compound; case; method; closest H(ads)–Co(surf) contact [Å]
atomic H adsorbed on Co/Si-terminated CoSi(100) precovered with 1.9 (EtCp) per nm²; 1.56 nm² cell; rev-vdW-DF2; 1.51